Simulation summary

Crystal & Space group & Theory & Cell volume per atom [Å^3/atom] \\
\hline
LiMgB & P63/mmc & r2SCAN & 14.8 \\
Gd1 Li1 Sn2 & Cmcm & PBE & 24.1 \\